Simulation summary

* YAu3 (Pmmn), (001) surface, 5.1 Å film: r2SCAN density of states within about 0.2 eV of the Fermi level 0.370 states/eV per atom
* Y6AlSb2 (P-62m), (10-10) surface, 21.2 Å film: r2SCAN density of states within about 0.2 eV of the Fermi level 1.198 states/eV per atom
* LaPdAuGe2, (100) surface slab, roughly 9 angstroms thick, using the ordered phase's crystallographic axes, outermost gold atoms replaced by copper: r2SCAN density of states within about 0.2 eV of the Fermi level 0.613 states/eV per atom
* MoNiCu2 (P4mm, #99), (110) surface plane, d_slab = 7.3 Å: PBEsol density of states within about 0.2 eV of the Fermi level 0.707 states/eV per atom
* LaAu (Pnma, #62), (001) surface plane, d_slab = 11.8 Å: r2SCAN density of states within about 0.2 eV of the Fermi level 1.044 states/eV per atom
* CoAl (P2_13, #198): PBEsol density of states within about 0.2 eV of the Fermi level 0.774 states/eV per atom
* ScSbSe (P4/nmm, #129), (110) surface plane, d_slab = 13.4 Å: LDA (remark: doubtful) density of states within about 0.2 eV of the Fermi level 0.522 states/eV per atom
* MgRuIn2 (Cmcm, #63), (110) surface plane, d_slab = 9.7 Å: HSE12s density of states within about 0.2 eV of the Fermi level 0.507 states/eV per atom